## corundum (aluminum(III) oxide), arsenic dopant on an aluminum site, charge -1, spin 1/2, about C3 symmetry, nucleus: Al with 6 O at 1.85 to 1.99 Å, 4.63 Å from the atom with the most spin, mean of 3 alike
HSE06 hybrid DFT results
remark: the isotropic part lacks core polarization
principal ²⁷Al hyperfine value (smallest in size): 2.51 MHz
principal ²⁷Al hyperfine value (middle in size): 2.64 MHz
principal ²⁷Al hyperfine value (largest in size): 3.79 MHz

## wurtzite aluminium nitride in P63mc, aluminum-on-nitrogen antisite defect, charge +1, spin 3/2, about C3v symmetry, nucleus: Al with 4 N at 1.88 to 2.12 Å and 4 Al at 2.39 to 2.61 Å, 2.39 Å from the atom with the most spin
HSE06 hybrid DFT results
remark: the isotropic part lacks core polarization
principal ²⁷Al hyperfine value (smallest in size): 0.74 MHz
principal ²⁷Al hyperfine value (middle in size): 0.74 MHz
principal ²⁷Al hyperfine value (largest in size): 18.7 MHz